Simulation summary

crystal; symmetry; system; functional; net magnetic moment μ [μB per atom]
Mg2Sc2Co(001) surface; No. 139; 10.0 Å film; r²SCAN; 0.23